{"formula": "oxygen interstitial (O_i) in amorphous In-Zn oxide with In:Zn = 1:1", "case": "at a site where it rests at charge 0 as a peroxide ion, with O bonded to Zn at 1.94 Å, In at 2.22 Å, Zn at 2.38 Å, and O bonded to Zn at 1.95 Å, In at 2.28 Å, Zn at 2.47 Å", "xc": "HISS", "remark": "a learned potential made the glass; not checked against measurements, and a related check on crystals missed; a single hole may be bound too weakly; one site in one model", "(0/-1) thermodynamic transition level below the conduction band edge [eV]": 0.36, "(-1/-2) thermodynamic transition level below the conduction band edge [eV]": 1.53, "(0/-1) thermodynamic transition level above the valence band edge [eV]": 2.53, "(-1/-2) thermodynamic transition level above the valence band edge [eV]": 1.36}
{"formula": "HfSiO4 (amorphous)", "case": "one N2 molecule, at one cell's bottleneck, in a ring of 3 Hf, 4 Si and 7 O atoms, centred 1.52 Å from the nearest atom of the undisturbed glass, closest contact N to Hf 2.27 Å, at the transition state", "xc": "r²SCAN+rVV10", "remark": "a learned potential made the glass", "ω_harm of the guest (highest mode, fixed host) [1/cm]": 2520, "ω_harm of the guest (2nd highest mode, fixed host) [1/cm]": 430, "3rd highest harmonic frequency from the guest-only partial Hessian [1/cm]": 380, "guest harm. vib. freq. (4th highest, glass fixed) [1/cm]": 240, "guest harm. vib. freq. (5th highest, glass fixed) [1/cm]": 210}
{"formula": "bare TiN (100) substrate", "case": "C atom (bonded to 3 H and C) of intact adsorbed Pt(MeCp)Me3, coverage = 0.86/nm2", "xc": "r²SCAN on r²SCAN+rVV10 geometries", "remark": "partly dissociated, with a bond stretched by over 18%", "ground-state partial charge on C from Bader analysis [e]": -0.03, "Q_Bader of C (final state, incl. core-hole charge) [e]": -1.16, "adsorbate's uptake of Bader electrons in response to core ionisation (overstates the charge transfer)": 0.43}
{"formula": "organosilicate glass (SiCOH) with one methyl group to three Si (modelled as Si30C10O55H30)", "case": "reaction Si-CH3 + NH3 → Si-NH2 + CH4 of one molecule with one Si-CH3 bond, at one 1.84 Å bond picked for a low transition state, with the attacked Si bonded to 3 O and 1 C, and the leaving C to 3 H and 1 Si at angles of 107°, 113° and 114° to the bond, with the molecule beside it, before it reacts", "xc": "r²SCAN+rVV10", "remark": "the glass is a bond-switching model", "separation between the Si under attack and the departing C [Å]": 1.83, "separation between the Si under attack and the incoming molecule's N [Å]": 3.28, "N(molecule)–H(transferred) distance [Å]": 1.02, "interatomic distance between the departing C and the migrating H [Å]": 4.12}
{"formula": "Hf2Pd", "sg": "Fd-3m", "case": "r2SCAN structure", "xc": "r²SCAN with spin–orbit coupling", "remark": "it has a gap, or nearly one, in some functional, so may be no metal", "ballistic-limit conductance per cross-sectional area, current crossing the (001) plane [×10¹⁵ S/m²]": 0.278, "ballistic-limit conductance per cross-sectional area, current crossing the (110) plane [×10¹⁵ S/m²]": 0.267, "ballistic-limit conductance per cross-sectional area, current crossing the (111) plane [×10¹⁵ S/m²]": 0.270}
{"formula": "amorphous InGaZnO4 with a low mass density of 5.53 g cm⁻³", "case": "Zn atom (bonded to 4 O; 3.30 Å from the defect) at an O vacancy (charge +2; the missing O was bonded to 1 In, 1 Ga and 1 Zn; nearest metals Ga at 1.8 Å, Zn at 1.8 Å, In at 2.2 Å, Zn at 2.8 Å and Zn at 3.3 Å)", "xc": "HSE06 on r²SCAN geometries", "remark": "such values missed their lab check; a learned potential made the glass", "⁶⁷Zn C_Q [MHz]": -23.9}
{"formula": "Cu/W(110) (single adatom, 1.5% biaxial tensile strain)", "xc": "DFT (PBEsol)", "remark": "not checked against measurements", "hopping barrier along the easiest diffusion direction [eV]": 0.341}
{"formula": "a-InGaZnO (In:Ga:Zn = 1:3:2)", "case": "O atom (bonded to 2 In and 1 Ga; 3.90 Å from the defect) at interstitial H (charge +1; as a hydroxyl; nearest metals Zn at 2.4 Å, Zn at 2.5 Å, In at 2.6 Å, Zn at 2.7 Å and Zn at 3.0 Å)", "xc": "LAK on r²SCAN geometries", "remark": "such values missed their lab check; a learned potential made the glass", "C_Q(¹⁷O) [MHz]": 4.53}
{"formula": "β-Si3N4(0001) slab first terminated by 6.0 F and 6.0 NH per nm², now with 3 additional F in place of each of 1.3 N per nm²", "case": "removal of one surface atom as SiF4(g), 1.50 nm² supercell", "xc": "rev-vdW-DF2//r²SCAN+rVV10", "remark": "not checked against measurements; a rebuilt layer, which a real surface needn't reach; an upper bound", "lowest removal energy found among the sites, with any ligands supplied by the surface [eV]": 3.49}
{"formula": "Ru(PhEt)(chd) adsorbed on Ru(10-11)", "case": "PhEt: ethylbenzene, chd: 1,3-cyclohexadiene", "xc": "r²SCAN+rVV10//rev-vdW-DF2", "remark": "the same calculation in rev-vdW-DF2 missed its lab check", "adsorption energy E_ads (negative = bound) [eV]": -2.58, "E_f [reference phases: Ru(s), CH4(g), H2(g)] [eV]": 14.09}
{"formula": "slab model of the monoclinic HfO2 (-111) surface (P21/c, free-standing, 5 cation layers)", "case": "4 H2O adsorbed on each surface per 44 Å² cell", "xc": "r²SCAN on r²SCAN+rVV10 geometries", "remark": "the same calculation in r2SCAN+rVV10 missed its lab check", "surface energy per unit area (mean of both faces, relative to the crystal and free H2O at 0 K) [J/m2]": -0.42, "E_ads per H2O on the clean slab (negative if exothermic) [eV]": -1.147}
{"formula": "a single Co adatom on bare β-Mo2N(001)", "xc": "rev-vdW-DF2", "d(ad–Mo), shortest, most stable site [Å]": 2.46, "had at the global-minimum site (zero at the clean surface's outermost atom) [Å]": 0.94, "Bader charge at the most stable site [e]": -0.36, "abs(ms) of the adatom from Hirshfeld partitioning, lowest-energy adsorption site [μ_B]": 1.39}
{"formula": "gas-phase dissociative electron attachment e⁻ + TiCpF → TiF⁻ + Cp", "xc": "ωB97M-V//ωB97X-D3(BJ)", "remark": "not checked against measurements", "thermodynamic threshold energy at 0 K [eV]": 3.43}
{"formula": "aqueous half-reaction [MoO2(H2O)4]²⁺ + H⁺ + e⁻ ⇌ [MoO(OH)(H2O)4]²⁺", "xc": "ωB97M-V/C-PCM//B3LYP-D4 with no outer waters", "remark": "the same calculation in ωB97M-V/SMD missed its lab check", "standard reduction potential vs. SHE [V]": 0.73}
{"formula": "one Mn atom adsorbed on 4% biaxially tensile-strained free-standing pristine monolayer h-BN", "xc": "r²SCAN+rVV10", "remark": "not checked against measurements; assumes that the spin changes freely", "ΔE‡ for passage through the sheet, relative to the landing site [eV]": 4.76}
{"formula": "gas-phase ion-pair dissociation e⁻ + TeHF → TeH⁺ + F⁻ + e⁻", "xc": "CCSD(T)//ωB97X-D3(BJ)", "remark": "not checked against measurements", "thermodynamic threshold energy at 0 K [eV]": 9.06}